VASP (HSE06) and PyCCE run on negatively charged NV center in cubic SiC strained by (+2%, +2%, +2%) with ¹³C and ²⁹Si abundances of 0.53% and 2.68% finished: isotropic hyperfine coupling of ¹³C at C1 = 47.3 MHz, nuclear spin memories per defect = 0.313, spin dephasing time T_2* = 3.46 µs
Our DFT code (PBE, 216 sites) and PyCCE run on NV⁻ center in diamond with Si at the back site under (+1.2, +1.2, 0)% strain (0.52% ¹³C, 6% ²⁹Si) finished: isotropic hyperfine coupling of ¹³C at C1 = 121 MHz, nuclear spin memories per defect = 0.237, spin dephasing time T_2* = 3.70 µs, Hahn-echo coherence time T_2 = 1.90 ms